Computed values

crystal; symmetry; system; method; electron affinity [eV]
KSbO3; R-3; (11-20) surface, 8.1 Å film; PBE; 3.81